Calculated properties

Within r2SCAN meta-GGA, Ti6Ga2P (P-62m, hexagonal) is found to have a calculated band gap of 0.0 eV.